Calculated properties

Calculations on cadmium diffusing interstitially in hexagonal zirconium diboride (space group P6/mmm, No. 191) with optB86b-vdW on r²SCAN geometries (remark: not checked against measurements; a lower path may be missing) yield an activation energy for migration in the [001] direction of 4.73 eV, an upper bound on the barrier to 3D long-range migration, Em of 4.77 eV and a diffusion barrier between interstitial sites, excluding paths that rest on a host atom's site of 0.19 eV.
Calculations on the reaction Al-O + H2 → Al-H + H-O of one molecule with one Al-O bond in Al3O3N in the amorphous state (at one 1.74 Å bond picked for a low transition state, with the attacked Al bonded to 3 O and 1 N, and the leaving O to 3 Al at angles of 117° and 126° to the bond, in the product) with r²SCAN+rVV10 (remark: a learned potential made the glass; other bonds change too; the attacked bond doesn't fully break) yield a partial charge of the attacked aluminum from Bader analysis of 2.47 e, a Bader charge of the leaving oxygen of -1.55 e, a Bader effective charge of the attacking H atom from the molecule of -0.78 e and a transferred-H Bader charge of 0.65 e.
With DFT (r2SCAN), we obtain for Tc on In's site in zinc-blende InP (space group F-43m) (in its lowest form at each charge) a one third of the trace of the isotropic elastic dipole tensor, Tr(P)/3, in the +2 charge state with the Fermi energy at the valence-band edge (positive if the defect expands the lattice) of -3.3 eV.
With optB88-vdW on rev-vdW-DF2 geometries, we obtain for an ordered monolayer of the carboxylic acid C9H18O2 (R-COOH → RCOO* + H*, R = octyl, H* on a surface anion) on bare AlN(10-10) (3.24 molecules per nm², 1 per cell) (remark: this kind of calculation missed its lab check; such changes were mostly too negative) a vacuum level shift ΔE_vac on coating, excluding band bending of -1.55 eV.
Calculations on amorphous indium tin oxide (In:Sn = 1:1 in atomic ratio) with interstitial hydrogen (mean value over the sites) with HISS (remark: a learned potential made the glass; not checked against measurements) yield a lowest single-hop barrier, charge +1, proton hopping to another O of 0.86 eV.
Calculations on the H_i–W_Hf complex in baddeleyite-type hafnia (charge 0, C1 symmetry, local vibrational mode: the highest of 3, mainly a stretch of W-H) with DFT (r2SCAN) yield a deuterium isotopic shift Δν in the harmonic approximation (D substituted for the defect H) of -625.7 cm⁻¹ and a H/D wavenumber ratio in the harmonic approximation on deuteration of the defect of 1.409.
Calculations on the Mn_Hf defect in zircon-type hafnium silicate (charge -2, spin 5/2, about D2d symmetry, nucleus: Mn with 8 O at 2.17 to 2.42 Å, part of the defect and with the most spin) with PBEsol on HSE06 geometries yield a net unpaired spin inside the atomic Voronoi polyhedron of 4.587 electrons.
With RPBE, we obtain for diffusion of the pair of substitutional Nb and a vacancy on Ni sites along the Σ5 (310)[001] symmetric tilt grain boundary in CsCl-type NiAl (remark: not checked against measurements) a segregation energy relative to the same defect in bulk NiAl (negative = favourable) of -1.89 eV.
With DFT (r2SCAN), we obtain for Ge on Zr's site next to Nb on Zr's site in monoclinic ZrO2 (space group P21/c) (charge -1) (remark: such values missed their lab check) an O 1s initial-state CLS (binding-energy scale, perfect-crystal reference) of one atom at a distance of 1.1 Å from the defect centre of 0.04 eV, an O 1s initial-state CLS (binding-energy scale, perfect-crystal reference) of one atom at a distance of 2.0 Å from the defect centre of 0.28 eV, an O 1s initial-state CLS (binding-energy scale, perfect-crystal reference) of one atom at a distance of 2.3 Å from the defect centre of -0.05 eV, an O 1s initial-state CLS (binding-energy scale, perfect-crystal reference) of one atom at a distance of 2.5 Å from the defect centre of -0.05 eV, an O 1s initial-state CLS (binding-energy scale, perfect-crystal reference) of one atom at a distance of 2.9 Å from the defect centre of -0.16 eV and an initial-state O 1s BE shift vs. pristine bulk (one atom at 3.0 Å from the defect center, lower-valued of 2 distinct environments there) of -0.63 eV.
Calculations on OH-containing Ge_3≡Ge dangling-bond site near the HfO2/Ge(001) interface (0.4 Å into the germanium from its upper (001) interface with HfO2 (interface 1)) with hybrid DFT (HSE06) (remark: one site in one model; the site was built around H, so may be tight; a lower structure may be missing; the passivant also bonds to other atoms; includes a wider rearrangement of the stack; not checked against measurements) yield a ΔE of passivation with O2 and H2 molecular references at EF = E_midgap(Ge), negative = exothermic of -2.66 eV and a H2O passivation energy E_pass with 1/2 H2 evolved (EF = Ev + Eg/2 of Ge, exothermic if negative) of -0.05 eV.
With LAK with a full core hole on r²SCAN geometries, we obtain for an O atom (neighbours Ga at 1.86 Å (which has 4 O), Ga at 1.93 Å (4 O), Ga at 1.97 Å (4 O); 1.86 Å from the defect) at an O vacancy (charge +2; the missing O was bonded to 2 Ga and 1 Zn; nearest metals Ga at 2.0 Å, Ga at 2.4 Å, Zn at 2.7 Å, Ga at 3.5 Å and Ga at 3.7 Å) in gallium zinc oxide (amorphous, 1 Ga per 1 Zn) (smeared by 1 eV, energy axis anchored to the peak position measured for ZnO) (remark: such values missed their lab check; a learned potential made the glass) an O K-edge absorption onset at a cross section of 0.25 Mb of 532.22 eV, an absorption-weighted mean photon energy ⟨E⟩ at the O K edge from 528 to 548 eV of 538.62 eV, a photon energy of the 1st of 3 absorption maxima at the oxygen K edge of 533.2 eV, an O K-edge XAS peak position (peak 2 of 3) of 538.4 eV and an O K-edge XAS peak energy E_peak (3rd of 3) of 544.4 eV.
Calculations on the reaction N2H4(g) → N2H3* + H* (dissociative adsorption; N2H3 goes to the In rest atom and H to the In adatom) at an adatom and the nearest rest atom (bare In and bare In) on clean InN(0001) surface with indium adatoms in a (2×2) arrangement (lateral cell area of 1.30 nm²) with transition-state theory on rev-vdW-DF2//r²SCAN+rVV10 (remark: r2SCAN+rVV10 missed its lab check on barriers; a structure isn't fully relaxed; its electronic state is in doubt; the surface has already gained unpaired spins) yield a log10 of the surface reaction rate constant in s⁻¹, starting from the adsorbed state, at 400 °C of 4.5, a log10 of the surface reaction rate constant in s⁻¹, starting from the adsorbed state, at 550 °C of 6.1 and a log10 of the surface reaction rate constant in s⁻¹, starting from the adsorbed state, at 700 °C of 7.2.
Calculations on (In, F) co-doped rutile TiO2 with 1 In replacing Ti and 1 F replacing O in 16 formula units (lowest-energy configuration found, relaxed to zero stress, space group Cm, parent rutile axes with a ≤ b) with r²SCAN+rVV10 (remark: not checked against measurements) yield a cell parameter a of 4.608 Å, a length of lattice vector b of 4.608 Å, a unit-cell dimension c of 2.972 Å, a V/f.u. of 31.56 Å3 and a largest absolute difference between a cell angle and 90° of 0.4 degrees.
Calculations on brittle cleavage parallel to the (10-10) crystallographic plane of hexagonal magnesium (space group P6_3/mmc, No. 194) (cut across the 1.83 Å interlayer gap) with DFT (r2SCAN) yield a surface broken bond density Db of 36.8 per nm² and a constrained (uniaxial-strain) modulus M normal to the plane of 71 GPa.
Calculations on the Be_Sr defect in cubic STO with hybrid DFT (HSE06) (remark: this charge state isn't settled) yield a shortest Be–O bond length, q = +2 of 1.58 Å, a Be off-site displacement, q = +2 of 1.14 Å, a shortest Be–O bond length, q = 0 of 1.56 Å and a Be off-site displacement, q = 0 of 1.40 Å.
Calculations on Sb-doped CdTe (F-43m, 4.5×10²⁰ cm⁻³, 3.12% of Te sites substituted) (without spin-orbit coupling, r2SCAN+rVV10 cell size and shape kept as before doping, periodically spaced neutral dopants) with TASK on r²SCAN geometries (remark: not checked against measurements) yield an EV(doped) − EV(undoped) with the host cores aligned of 0.162 eV, a Bloch spectral weight of the VB edge of 81 %, an atom-projected weight of Sb at the valence band edge EV of 15 %, a CBM shift upon doping, with host-core alignment of 0.056 eV, a Bloch character retained by the conduction band edge of 99 % and a CBM weight on Sb of 1.3 %.
Calculations on an N atom (bonded to 2 C and Si, and to Si of the surface) of intact adsorbed SiMe3(NMe2) on clean β-Si3N4(10-10) surface (at a coverage of 0.76/nm²) with HSE06 ΔSCF on r²SCAN+rVV10 geometries (remark: not checked against measurements; a bond of the surface opens) yield a N 1s binding energy shift vs. N bound to 2 C and Si in gas-phase DMATMS of 2.85 eV.
Calculations on a Ga atom (bonded to 4 O; 3.51 Å from the defect) at an O vacancy (charge +2; the missing O was bonded to 2 In and 2 Zn; nearest metals In at 2.3 Å, In at 2.6 Å, Zn at 2.7 Å, Zn at 3.0 Å and Zn at 3.1 Å) in a-InGaZnO (In:Ga:Zn = 2:1:3) with HSE06 on r²SCAN geometries (remark: such values missed their lab check; a learned potential made the glass) yield a C_Q(⁷¹Ga) of -7.5 MHz.
Calculations on SiH2Cl2 coadsorbed with a pre-existing CH3CH(CH3)O adlayer (4.4 per nm²) on Si-terminated C54-TiSi2(111) (lateral cell area: 1.36 nm²) with optB88-vdW//rev-vdW-DF2 (remark: the same calculation in rev-vdW-DF2 missed its lab check on clean surfaces; the surface itself rearranges; the layer rearranges into a lower form than its reference; an adsorbed state may be short-lived; the search may have missed a lower arrangement of the layer) yield a binding energy to the surface (negative if bound) of -0.37 eV.
With transition-state theory on PBEsol, we obtain for a single Co adatom on Al(111) under 3% of biaxial tension (remark: not checked against measurements; the adatom is metastable, as it's lower once it enters or rearranges the surface; it's partly embedded in the top layer; the prefactor is assumed, and may be tenfold off; only a scale, as the barrier is under 3 kT) a kex per path, adatom ↔ surface atom (T = 25 °C) of 6.2e+12 s⁻¹, a kex per path, adatom ↔ surface atom (T = 100 °C) of 7.8e+12 s⁻¹, a kex per path, adatom ↔ surface atom (T = 250 °C) of 1.1e+13 s⁻¹ and a kex per path, adatom ↔ surface atom (T = 400 °C) of 1.4e+13 s⁻¹.
With DFT (r2SCAN), we obtain for an O atom (bonded to 4 In; 3.26 Å from the defect) at interstitial H (charge -1; as H on metal; nearest metals In at 1.8 Å, In at 1.9 Å, Zn at 2.6 Å, In at 3.2 Å and Zn at 3.5 Å) in indium zinc oxide (amorphous, 2 In per 1 Zn) (remark: not checked against measurements; a learned potential made the glass; usually not the lowest form at this charge; without the cell's charged background, about 0.2 eV higher per unit of positive charge; with the core hole its sign may differ) an initial-state oxygen 1s core-electron binding energy minus its mean value in the film without defects of -0.36 eV and an initial-state contribution to the O 1s binding energy shift, referenced to the same atom with no defect present of -0.09 eV.
With hybrid DFT (HSE06), we obtain for the Au_Y defect in rhombohedral yttrium oxyfluoride (remark: this charge state isn't settled) a shortest Au–O bond length, q = +4 of 1.93 Å, an Au off-site displacement, q = +4 of 0.11 Å, a shortest Au–O bond length, q = +3 of 1.93 Å, an Au off-site displacement, q = +3 of 0.12 Å, a shortest Au–O bond length, q = +2 of 1.90 Å and an Au off-site displacement, q = +2 of 0.80 Å.
With RPBE//r²SCAN+rVV10, we obtain for silver (111) surface, bare before adsorption, with 1.2 × 10¹⁴ S atoms/cm² adsorbed (A = 0.86 nm² per surface cell) (remark: r2SCAN+rVV10 missed its lab check on level shifts) a work function (WF) of 4.72 eV and a work function shift with respect to the unmodified surface of 0.46 eV.
Calculations on a C atom (in C7H12HfNO; bonded to H, 2 C and Hf; one of 5 alike) of the adsorbed product of the step O-Hf(C5H5)(NMe2)2* + H2O → O-Hf(C5H5)(NMe2)(OH)* + HNMe2 (earlier: HfCp(NMe2)3 binds at O-H and loses NMe2 as HNMe2) on hexagonal La2O3(0001) hydroxylated to 10.0 OH groups/nm² (at a coverage of 0.83/nm²) with r²SCAN+rVV10 (remark: one of several forms of this termination; the surface is metastable, as it has a lower form; the product may have lower forms) yield a r(C-H) of 1.08 Å, an internuclear distance of the carbon-carbon bond of 1.41 Å, a r(C-Hf) of 2.61 Å and a height above the topmost non-hydrogen atom of the adsorbate-free surface of 2.7 Å.